{"formula": "(110) silicon with a nitrided SiO₂ dielectric", "case": "Si atom (bonded to 1 H at 1.47 Å and 3 O at 1.61 to 1.62 Å; 6.1 Å into the amorphous SiO2 from the interface) in a stack", "xc": "HSE06 ΔSCF", "remark": "atoms' shifts narrowly missed their lab check; one small model of the interface; the frozen core made Si's shifts 12% too large in test molecules; includes this model's interface dipole", "core-level Si 2p binding-energy shift (relative to the mean line inside the Si) [eV]": 3.18}